With HSE06 (partly with r2SCAN force constants) + T-matrix, we obtain for the point defect Ni$_\text{i}$ in 3C-SiC (charge-neutral) (remark: not checked against measurements) a first (lowest) phonon-scattering resonance frequency, from phase shifts, whether sharp or broad of 4.9 THz. Calculations on the point defect C$_\text{O}$ in beta-Ga$_2$O$_3$ (three-coordinate oxygen site adjoining two Ga-centered tetrahedra, defect charge +4, carbon displaced on relaxation, akin to a vacancy-interstitial complex) with HSE06 (partly with r2SCAN force constants) + T-matrix (remark: not checked against measurements; the defect's scattering is probably a little low; a charged defect's resonance can depend on the cell's size; rough, as an atom is too loosely held to be harmonic) yield a first (lowest) phonon-scattering resonance frequency, from phase shifts, whether sharp or broad of 0.27 THz.